Calculated properties

[hybrid DFT (HSE06)] CdZn3S3Te in P3m1, -1.5% uniaxial strain along [1-100]: min. optical phonon freq. at Γ (imag. as negative) = 39.94 cm^-1
[DFT (r2SCAN)] ordered Sc0.5In0.25Al0.25N in #156: cell volume per atom = 14 Å3/atom
[PET-MAD-S 1.6 (machine-learned potential)] GaGe5 in P-3m1 (remark: doubtful: it relaxed to a cell whose proportions differ from the given one's by over 8%): c11 = 60.51 GPa, c12 = 63.09 GPa, c13 = 67.03 GPa, c33 = 86.30 GPa, c44 = 3.76 GPa
[PET-OMat-S (machine-learned potential)] AuCuSnZr in #47: cell volume per atom = 19 Å3/atom
[GLLB-SC] Cl3Mg3P in #221 (remark: doubtful): hole effective mass (harmonic mean over directions) = 0.773 m0
[DFT (r2SCAN)] YZnBC in P4/nmm: room-temperature resistivity = 23 μΩ cm
[MACE-MPA-0+D3(BJ) (machine-learned potential)] BaZrAs2O8 in P-3: cell volume per atom = 16 Å3/atom
[hybrid DFT (HSE06)] antifluorite sodium monoxide: theoretical direct gap E_g,dir = 3.497 eV